DFT results

When an O atom (neighbours In at 2.02 Å (which has 4 O), In at 2.08 Å (5 O), In at 2.32 Å (6 O), In at 2.44 Å (6 O); 2.48 Å from the defect) at an O vacancy (charge +2; the missing O was bonded to 3 In; nearest metals In at 2.3 Å, In at 2.3 Å, In at 2.4 Å, Zn at 3.1 Å and In at 3.6 Å) in amorphous indium zinc oxide with an atomic In:Zn ratio of 2:1 is calculated with HSE06 ΔSCF on r2SCAN geometries (remark: not checked against measurements; a learned potential made the glass; without the cell's charged background, about 0.2 eV higher per unit of positive charge), the ΔEB(O 1s) with respect to the pristine-film O average is 0.81 eV.

We ran HSE06 ΔSCF on r2SCAN geometries on an O atom (neighbours Zn at 1.99 Å (which has 4 O), Zn at 2.00 Å (4 O), In at 2.33 Å (6 O), In at 2.42 Å (6 O), In at 2.58 Å (6 O); 2.69 Å from the defect) at an O vacancy holding one H (charge -1; as H on metal; the missing O was bonded to 1 In and 3 Zn; nearest metals Zn at 2.0 Å, Zn at 2.2 Å, In at 2.2 Å, Zn at 2.4 Å and Zn at 3.2 Å) in a-In–Ga–Zn–O with cation ratio In:Ga:Zn = 2:1:3 (remark: not checked against measurements; a learned potential made the glass; it may ionize in a larger cell; metals trap two of the electrons, and in HSE06 such forms are almost never as stable as charge +1; without the cell's charged background, about 0.2 eV higher per unit of positive charge) and found that its ΔEB(O 1s) with respect to the pristine-film O average is -0.38 eV.

We ran PBEsol ΔSCF on r2SCAN+rVV10 geometries on an O atom (in C3H7O; bonded to C, and to Zr of the surface) of reacted Ti(OiPr)4 (split into C9H21O3Ti (on O and Zr) and C3H7O (on Zr)) on clean m-ZrO2(-111) (adsorbed at a surface density of 0.56 × 10¹⁴ per cm²) (remark: not checked against measurements; other products may be lower) and found that its oxygen 1s core-level binding-energy shift relative to O bonded to C and Ti in gaseous Ti(OiPr)4 is -1.02 eV.

When an O atom (bonded to 2 Si at 1.61 to 1.70 Å with an angle of 160°; 1.7 Å from the defect's centre; at the Si/SiO2 interface at the channel's lower face) at a Si dangling bond (backed by two Si and one O) (charge -1; 0.1 Å into the Si from the Si/SiO2 interface at the channel's lower face) in a stack of ZrO2/SiO2/Si(001) is calculated with PBEsol ΔSCF on HSE06 geometries (remark: atoms' shifts narrowly missed their lab check; one small model of the interface), the defect-induced shift in the O 1s binding energy of the same atom is -0.90 eV, the initial-state part of the defect-induced O 1s BE shift (same atom, with vs. without the defect) is -0.67 eV and the final-state component of the O 1s CLS vs. the same atom in the defect-free cell is -0.23 eV.

When an O atom (neighbours Zn at 1.85 Å (which has 4 O), Zn at 1.95 Å (4 O), In at 2.15 Å (5 O); 2.55 Å from the defect) at interstitial H (charge -1; as H on metal; nearest metals Zn at 1.6 Å, In at 1.9 Å, In at 2.3 Å, Zn at 3.0 Å and Zn at 3.5 Å) in a-In–Ga–Zn–O with cation ratio In:Ga:Zn = 3:1:1 is calculated with HSE06 ΔSCF on r2SCAN geometries (remark: not checked against measurements; a learned potential made the glass; usually not the lowest form at this charge; without the cell's charged background, about 0.2 eV higher per unit of positive charge), the ΔEB(O 1s) with respect to the pristine-film O average is -1.21 eV.

We ran r2SCAN ΔSCF on r2SCAN+rVV10 geometries on an O atom (in Cl2HOV; bonded to H and V; donating an H bond to O) of the adsorbed product of the step O-VCl3* + H2O → O-VCl2(OH)* + HCl (earlier: VCl4 binds at O-H and loses Cl as HCl) on hydroxylated α-cristobalite SiO2(101) (single silanols, 4.9 OH/nm²) (adsorbed at a surface density of 0.61 × 10¹⁴ per cm²) (remark: not checked against measurements; the product may have lower forms) and found that its O 1s BE shift from O with 2 bonded H neighbors in H2O vapor is -2.42 eV, its initial-state contribution to the oxygen 1s chemical shift from oxygen with 2 bonded hydrogen neighbours in H2O vapour is 1.03 eV and its screening contribution to the O 1s binding energy shift with respect to O bound to 2 H atoms in gaseous H2O is -3.45 eV.

We ran r2SCAN ΔSCF on HSE06 geometries on an O atom (bonded to 3 Zr at 2.00 to 2.22 Å; 2.2 Å from the defect's centre; 5.2 Å into the amorphous Hf0.5Zr0.5O2 from the interface) at an O vacancy (charge -2; 5.6 Å into the amorphous Hf0.5Zr0.5O2 from the interface) in a stack of all-amorphous Hf0.5Zr0.5O2-on-SiO2 stack (remark: atoms' shifts narrowly missed their lab check; one small model of the interface; includes a wider rearrangement of the stack) and found that its defect-induced shift in the O 1s binding energy of the same atom is -0.52 eV.

When an O atom (bonded to Ru, and to As and Ga of the surface) of intact adsorbed RuO4 on clean GaAs(110) slab (adsorbed at a surface density of 0.74 × 10¹⁴ per cm²) is calculated with HSE06 ΔSCF on r2SCAN+rVV10 geometries (remark: not checked against measurements; partly dissociated, with a bond stretched by over 18%; a bond of the surface opens; less sure, as electrons probably drifted into a level that the hole pulls down), the ΔBE(O 1s) vs. O bonded to Ru in RuO4(g) is -3.58 eV.

We ran HSE06 ΔSCF on r2SCAN geometries on the O atom (of those within 4 Å) whose 1s level changes most at an O vacancy holding one H (charge -1; with two electrons trapped on metals) in amorphous indium zinc oxide with an atomic In:Zn ratio of 5:1 (remark: not checked against measurements; a learned potential made the glass; without the cell's charged background, about 0.2 eV higher per unit of positive charge; most sites may ionize in a larger cell; some sites aren't minima in HSE06; most sites are probably less stable than at charge +1) and found that its site-averaged O 1s CLS (13 sites, site BE minus mean O BE in the defect-free film) is -0.36 eV, its O 1s binding energy minus its mean over O atoms in the defect-free film, lowest of 13 sites is -1.00 eV, its O 1s core-level binding energy shift relative to the O average in the defect-free film (maximum over 13 sites) is 0.12 eV, its O 1s XPS binding-energy shift from the element's average in the defect-free film (mean over the 4 sites 3-fold coordinated by In) is -0.50 eV and its O 1s XPS binding-energy shift from the element's average in the defect-free film (mean over the 7 sites 4-fold coordinated by In) is -0.19 eV.

When an O atom (bonded to 2 Si at 1.64 Å with an angle of 166°; 2.2 Å from the defect's centre; 0.4 Å into the amorphous Si4O5N2 from the interface) at an N vacancy (charge 0; spin moment 1 μB; 0.4 Å into the amorphous Si4O5N2 from the interface) in a stack of Si4O5N2 on Si(001) is calculated with r2SCAN ΔSCF on HSE06 geometries (remark: atoms' shifts narrowly missed their lab check; one small model of the interface; the mean of any spin-split line), the defect-induced shift in the O 1s binding energy of the same atom is -0.06 eV.

When an O atom (bonded to 2 Si at 1.65 to 1.66 Å with an angle of 144°; 3.3 Å from the defect's centre; 2.8 Å into the amorphous SiO2 from the SiO2/HfO2 interface nearest the channel's lower face) at a Si dangling bond (backed by two Ge and one Si) with added S (charge -1; 0.2 Å into the Si0.75Ge0.25 from the Si0.75Ge0.25/SiO2 interface at the channel's lower face) in a stack of HfO2/SiO2 on strained Si0.75Ge0.25(001) with the in-plane lattice constant of Si is calculated with HSE06 ΔSCF (remark: atoms' shifts narrowly missed their lab check; one small model of the interface; the alloy is an ordered stand-in), the EB(O 1s) − mean EB(O 1s, interior of defect-free a-SiO2 on the upper channel face) is -0.04 eV.

We ran LAK ΔSCF on r2SCAN geometries on an O atom (neighbours Ga at 1.83 Å (which has 4 O), In at 2.12 Å (5 O), In at 2.26 Å (6 O)) in amorphous indium gallium oxide with an atomic In:Ga ratio of 1:2 (non-defective cell, melt-quench realization 5) (remark: not checked against measurements; a learned potential made the glass) and found that its ΔEB(O 1s) with respect to the pristine-film O average is 0.30 eV.